{"compound": "Ta6CoSn2", "space_group": "P31m", "system": "neutral Ta-on-Sn antisite, 27-atom cell", "method": "HSEsol", "density of states within about 0.4 eV of the Fermi level [states/eV per atom]": 0.491}
{"compound": "MgYSn₂", "space_group": "P4/mmm", "system": "substitutional Li on the Mg site, 1 in 8", "method": "HISS", "density of states within about 0.4 eV of the Fermi level [states/eV per atom]": 0.403}
{"compound": "Ti₃AgAl₄", "space_group": "P2/m", "system": "substitutional W on the Ti site (next to 8 Al and 4 Ti), 8.33% W", "method": "HISS", "density of states within about 0.4 eV of the Fermi level [states/eV per atom]": 0.399}
{"compound": "SrIn₆Ga₂", "space_group": "P4/mmm", "system": "substitutional Tl on the Ga site, 1 in 8", "method": "r2SCAN+SOC", "density of states within about 0.4 eV of the Fermi level [states/eV per atom]": 0.406}
{"compound": "Ti₂OF₅", "space_group": "Imm2", "system": "substitutional S on the O site, 1 in 4", "method": "optB88-vdW", "density of states within about 0.4 eV of the Fermi level [states/eV per atom]": 0.434, "spin polarisation near the Fermi level [%]": 59.93, "net spin moment of the cell [μB]": 3.973, "largest spin moment on one atom [μB]": 0.517}
{"compound": "Mg₄Pd₉AuP₄", "space_group": "Cmmm", "system": "middle pair", "method": "r2SCAN", "density of states within about 0.4 eV of the Fermi level [states/eV per atom]": 0.229}
{"compound": "CuAl2-type iron distannide", "method": "HISS", "remark": "not the ground state", "density of states within about 0.4 eV of the Fermi level [states/eV per atom]": 0.319, "spin polarisation near the Fermi level [%]": -1.55, "largest spin moment on one atom [μB]": 2.914, "experiment": "ordered moment 1.6 μB (tetragonal, for Fe, neutron diffraction)"}
{"compound": "TaRh2Ni", "space_group": "P4/mmm", "system": "neutral Rh-on-Ni antisite, 32-atom cell", "method": "r2SCAN", "density of states within about 0.4 eV of the Fermi level [states/eV per atom]": 0.626}
{"compound": "CuAl2-type Ta2Ni", "space_group": "I4/mcm", "system": "Ge substituting for Ni, 1 in 8", "method": "r2SCAN", "density of states within about 0.4 eV of the Fermi level [states/eV per atom]": 0.798}
{"compound": "Y₄HfC₅", "space_group": "I4/m", "method": "HSE06", "density of states within about 0.4 eV of the Fermi level [states/eV per atom]": 0.518}
{"compound": "ScNi₂Al₃", "space_group": "P6₃/mmc", "method": "AM05", "density of states within about 0.4 eV of the Fermi level [states/eV per atom]": 0.429}
{"compound": "VSe₅", "system": "substitutional Nb on the vanadium site in a sheet, 1 in 6", "method": "r2SCAN+D3(BJ)", "remark": "doubtful", "density of states within about 0.4 eV of the Fermi level [states/eV per atom]": 0.214}